Computed values

Calculations on Cs5Au6 (space group P4/mmm, No. 123) with r2SCAN meta-GGA yield an average energy of the filled Au d states of -3.90 eV.